Calculated properties

r2SCAN shifted to the HSE06 gap gives barium scandium oxide (Ba3Sc2O6) (#139) a direct optical absorption onset E_onset at 1 μm⁻¹ of 4.22 eV, a calculated blueshift of the absorption onset from the bandgap of 0.80 eV, a direct optical absorption onset E_onset at 10 μm⁻¹ of 5.62 eV, a direct absorption coefficient at 589 nm of 0.00 per μm and an ideal solar cell efficiency for a 0.5 μm thick absorber with direct absorption only of 0.0 %.
HSE06 hybrid DFT predicts that barium manganese oxide (Ba2MnO3) (#15) has a maximum magnitude of the atomic-sphere moment μ(Mn) of 3.87 μ_B.
r2SCAN+SOC gives lanthanum niobium oxide (La3NbO7) (#63) a hole-band spin splitting of 0.00 meV, an α (VB spin splitting) of 0.00 eV Å, a conduction-band spin splitting of 0.00 meV and a linear spin-splitting coefficient of the conduction band of 0.00 eV Å.
r2SCAN+rVV10 predicts that Y(OH)2I (#11) has a shear modulus μ of 24.9 GPa, a Young's modulus of 62.1 GPa, a Poisson coefficient of 0.24, a density ρ of 4.86 g/cm³, a B of 32.8 GPa and a universal elastic anisotropy index of 2.1.